Computed values

Within PET-OMat-S (machine-learned potential), the (001) surface of NiGaO3 (R-3) (8.8 Å film) is found to have a surface energy of 0.84 J/m². Within r2SCAN+SOC, the (010) surface of Ca2GaAl2 (C2/m) (6.7 Å film) (remark: doubtful: it includes the strain energy of another functional's geometry) is found to have a surface energy of 0.94 J/m². Within vdW-DF-C09, the (112̄0) surface plane of BaGaAl intermetallic (#187) (t_film = 17.7 Å) (remark: doubtful: it includes the strain energy of another functional's geometry) is found to have a surface energy of 1.06 J/m². Within LDA, the (11-20) surface of Ti2NbAl3 (P-3m1) (4.5 Å film) (remark: doubtful: it includes the strain energy of another functional's geometry) is found to have a surface energy of 1.91 J/m². Within r2SCAN+SOC, the (110) surface plane of TaNb₂Al intermetallic (#123) (t_film = 11.9 Å) is found to have a surface energy of 2.30 J/m². The (112̄0) surface plane of zirconium titanium arsenide (ZrTiAs₂) (#164) (t_film = 9.2 Å) was studied in SevenNet-l3i5 (machine-learned potential), where its surface energy equals 1.22 J/m². Within HSE06, the (112̄0) surface plane of magnesium yttrium nickel silicide (MgYNi₂Si₂) (#164) (t_film = 4.0 Å) (remark: doubtful: it includes the strain energy of another functional's geometry) is found to have a surface energy of 1.44 J/m². Within mBEEF, the (110) surface plane of barium selenide (Ba₂Se₃) (#109) (t_film = 12.8 Å) (remark: doubtful: it includes the strain energy of another functional's geometry) is found to have a surface energy of 0.34 J/m². Within r2SCAN, the (001) surface plane of scheelite-type PrAsO₄ (t_film = 5.7 Å) (remark: doubtful: the cell isn't fully relaxed) is found to have a surface energy of 0.68 J/m². The (101̄0) surface plane of Sr₂Ni₄GeSi (#164) (t_film = 3.5 Å) was studied in HISS (remark: doubtful: it includes the strain energy of another functional's geometry), where its surface energy equals 1.48 J/m². The (100) surface plane of Ca₆Mg₅Al intermetallic (#71) (t_film = 8.2 Å) was studied in PBEsol+D3(BJ) (remark: doubtful: it includes the strain energy of another functional's geometry), where its surface energy equals 0.85 J/m². The (110) surface of NbNi2Al3 (P4/mmm) (6.0 Å film) was studied in WC, where its surface energy equals 2.06 J/m². The (110) surface plane of magnesium nickel nitride (MgNiN) (#123) (t_film = 11.0 Å) was studied in PBEsol, where its surface energy equals 0.86 J/m². Within PBEsol, the (100) surface plane of aluminum hafnium niobium oxide (AlHfNbO₆) (#102) (t_film = 4.7 Å) is found to have a surface energy of 1.13 J/m². The (001) surface of SrMg2Pt (Cmcm) (8.1 Å film) was studied in HSE06 (remark: doubtful: it includes the strain energy of another functional's geometry), where its surface energy equals 0.71 J/m². Within HSE06, the (001) surface plane of lanthanum rhodium germanide (LaRhGe₂) (#63) (t_film = 8.7 Å) (remark: doubtful: it includes the strain energy of another functional's geometry) is found to have a surface energy of 1.17 J/m².